formula & symmetry & system & method & remark & result & lab value \\
\hline
gamma-Si3N4 & Fd-3m & +1.8% shear strain between [001] and [110] & DFT (PBEsol) & - & lowest zone-center optical phonon frequency (negative if imaginary) 306.4 1/cm; average high-frequency dielectric constant 5.318; directionally averaged long-wavelength refractive index 2.306 & unstrained Si3N4 (amorphous, noncrystalline): refractive index = 2.066 (at 413.3 nm); unstrained Si3N4 (phase not stated): electronic permittivity = 4 \\
In$_3$AlSb$_2$As$_2$ & No. 5 & under 0.5 GPa & DFT (r2SCAN) & without LO-TO splitting & highest-frequency Γ mode without LO–TO splitting 336 1/cm & - \\
TiNb$_3$CN$_3$ & No. 221 & - & rMS-RPBEl & - & E$_{form}$ -0.96 eV atom⁻¹ & - \\
RbKCu2Se2 & P-3m1 & - & optPBE-vdW & - & cell volume per atom 26.1 Å3/atom & - \\
AlGaB2Sb3As & Pm & - & DFT-LDA & doubtful: it includes the strain energy of another functional's geometry & energy relative to the composition-weighted average of AlB$_3$Sb$_3$As and AlGa$_3$Sb$_3$As in their Pm forms 36.05 meV atom⁻¹ & - \\
MgS$_2$ & No. 205 & - & DFT (PBEsol) & - & shear modulus (VRH average) 38.21 GPa; aggregate Young's modulus Y (VRH) 95.99 GPa; elastic stiffness constant C$_{11}$ 122.1 GPa; elastic stiffness constant C$_{12}$ 37.32 GPa; elastic stiffness constant C$_{44}$ 35.67 GPa & - \\
Ta$_{10}$VCr & No. 12 & - & DFT (PBEsol) & - & bulk modulus B$_0$ 208 GPa & - \\
CdHfN$_2$ & No. 166 & under biaxial strain of -0.8% in the (0001) plane & DFT (PBEsol) & without LO-TO splitting & highest-frequency Γ mode without LO–TO splitting 606 1/cm & - \\
B$_2$NP & No. 31 & - & DFT (r2SCAN) & without LO-TO splitting & highest-frequency Γ mode without LO–TO splitting 991 1/cm & - \\
Ag$_2$CdSnBr$_6$ & No. 146 & in the Na$_2$CdSnBr$_6$ lattice & DFT (r2SCAN) & - & static ε$_r$ 24.7 & - \\
Cs2KMoF6 & Fm-3m & - & DFT (PBEsol) & - & E$_{form}$ -2.64 eV atom⁻¹ & - \\
AlGaSnI$_6$ & No. 146 & -0.5% axial strain in the [1$\bar{1}$00] direction & r2SCAN+D3(BJ) & - & unit cell dimension a 7.364 Å; cell parameter along the c axis 23.43 Å; density 4.409 g/cm³; mean NN distance 2.627 Å; shortest I nearest-neighbour distance 2.558 Å; maximum first-shell bond length around iodine 2.663 Å & - \\
CdY$_4$Se$_7$ & No. 8 & in the MgY$_4$Se$_7$ lattice & revPBE0 & - & calculated E$_{gap}$ 2.15 eV & - \\
ZrAuAl & No. 186 & - & DFT (r2SCAN) & - & cell volume per atom 18.8 Å3/atom & - \\
stannous iodide & No. 156 & sheared by +1.12% between the [0001] and [1$\bar{1}$00] axes & r2SCAN+rVV10 & without LO-TO splitting & highest-frequency Γ mode without LO–TO splitting 152 1/cm & - \\
RbReCl$_6$ & No. 148 & under biaxial strain of +0.5% in the (10$\bar{1}$0) plane & DFT (r2SCAN) & - & cell parameter along the c axis 8.631 Å; density 3.693 g/cm³; mean NN distance 2.469 Å; shortest Rb nearest-neighbour distance 3.516 Å; maximum first-shell bond length around rubidium 3.651 Å; out-of-plane strain normal to (10$\bar{1}$0) -0.472 % & - \\
Lu$_2$C$_3$N$_6$ & No. 167 & in the Sc$_2$C$_3$N$_6$ lattice & hybrid DFT (HSE06) & - & lowest zone-center optical phonon frequency (negative if imaginary) -40.57 1/cm & - \\
YNi4Si & Cmmm & - & DFT (PBEsol) & - & lowest zone-center optical phonon frequency (negative if imaginary) 112.3 1/cm & - \\
BeHg$_3$Te$_4$ & No. 156 & - & AM05 & doubtful: it includes the strain energy of another functional's geometry & E$_{form}$ -0.14 eV atom⁻¹ & - \\
KNa2VO8 & I-42m & - & DFT (PBEsol) & - & E$_{form}$ -1.31 eV atom⁻¹ & - \\
HfSeH2 & R-3m & -2% biaxial strain in the (0001) plane & MACE-MPA-0+D3(BJ) (machine-learned potential) & - & cell volume per atom 12.0 Å3/atom & - \\
BeMg$_3$Se$_4$ & No. 121 & - & DFT (PBEsol) & - & calculated E$_{gap}$ 2.65 eV & - \\
CdPt$_2$Si$_2$ & No. 12 & - & DFT (PBEsol) & - & bulk modulus B$_0$ 151 GPa & - \\
RhNiP & No. 129 & - & WC & doubtful: it includes the strain energy of another functional's geometry & E$_{form}$ -0.70 eV atom⁻¹ & - \\
LaLu$_3$O$_6$ & No. 31 & - & DFT (PBEsol) & - & static ε$_r$ 26.1 & - \\
YRu2P2 & I4/mmm & on the lattice of ScRu2P2 & MACE-MPA-0 (machine-learned potential) & without LO-TO splitting & highest-frequency Γ mode without LO–TO splitting 435 1/cm & - \\
Cu$_2$CdGeSe$_3$Te & No. 8 & -1% axial strain in the [010] direction & DFT (r2SCAN) & - & maximum first-shell bond length around selenium 2.673 Å; average transverse strain 0.330 % & - \\
WMnNiAl & No. 216 & sheared by +4.5% between the [001] and [110] axes & rev-vdW-DF2 & - & calculated E$_{gap}$ 0.00 eV & - \\
CsAuCaTe$_2$ & No. 67 & - & hybrid DFT (HSE06) & - & E$_{form}$ -1.14 eV atom⁻¹ & - \\
SrLaCu$_2$As$_2$ & No. 164 & in the SrLaPt$_2$As$_2$ lattice & DFT (PBEsol) & - & electron-phonon resistivity at 300 K 63.5 μΩ·cm & - \\
Ba$_2$OsBiO$_6$ & No. 148 & +1.5% axial strain in the [1$\bar{1}$00] direction & rev-vdW-DF2+SOC & not the ground state & largest atomic spin magnetic moment 1.714 μB; largest single-atom μ$_{orb}$ (magnitude) 0.151 μB & - \\
Sn$_2$PbSiO$_8$ & No. 12 & - & AM05 & doubtful: the gap is so narrow that the bands may be inverted & average electron effective mass 0.18 m_0 & - \\